DFT results

## surface-bound C6H6 on (001)-oriented, Mo/N-terminated beta-phase Mo2N
rev-vdW-DF2 results
shortest bond from adsorbate C to surface Mo: 2.24 Å
longest C-C bond length within the adsorbate: 1.48 Å

## CH2CHCCH adsorbed on Mo(321)
rev-vdW-DF2 results
shortest bond from adsorbate C to surface Mo: 2.17 Å
shortest bond from adsorbate H to surface Mo: 2.12 Å
longest C-H bond length within the adsorbate: 1.14 Å
longest C-C bond length within the adsorbate: 1.46 Å